Simulation summary

When O migration by the interstitial mechanism in Pd2Si (P-62m) (in the fastest direction, along [001], under 1 bar each of H2O and H2, as if the solution stayed dilute and no compound formed) is calculated with r²SCAN+rVV10 + harmonic transition-state theory on rescaled r²SCAN geometries and vibrations (remark: not checked against measurements; one saddle of the network is mostly a move of host atoms, with an assumed prefactor; reaching this path from the most stable site may cost more), the log10 P (permeability in atoms/m/s, T = 100 °C) is -17.1, the log10 P (permeability in atoms/m/s, T = 400 °C) is -0.3 and the log10 P (permeability in atoms/m/s, T = 800 °C) is 7.7.

We ran RPBE + harmonic transition-state theory on rescaled r²SCAN geometries and vibrations on F migration by the interstitial mechanism in ZrN (Fm-3m) (under 1 bar each of HF and H2, as if the solution stayed dilute and no compound formed) (remark: not checked against measurements) and found that its log10 P (permeability in atoms/m/s, T = 100 °C) is -45.9, its log10 P (permeability in atoms/m/s, T = 400 °C) is -17.6 and its log10 P (permeability in atoms/m/s, T = 800 °C) is -4.4.

When O migration by the interstitial mechanism in TaC (Fm-3m) (under 1 bar of O2, as if the solution stayed dilute and no compound formed) is calculated with PBEsol + harmonic transition-state theory on rescaled r²SCAN geometries and vibrations (remark: not checked against measurements), the log10 P (permeability in atoms/m/s, T = 100 °C) is -23.1, the log10 P (permeability in atoms/m/s, T = 400 °C) is -4.9 and the log10 P (permeability in atoms/m/s, T = 800 °C) is 3.6.

We ran r²SCAN + harmonic transition-state theory on Cl migration by the interstitial mechanism in Mo (Im-3m) (under 1 bar of Cl2, as if the solution stayed dilute and no compound formed) (remark: not checked against measurements) and found that its log10 P (permeability in atoms/m/s, T = 100 °C) is -68.5, its log10 P (permeability in atoms/m/s, T = 400 °C) is -30.2 and its log10 P (permeability in atoms/m/s, T = 800 °C) is -12.4.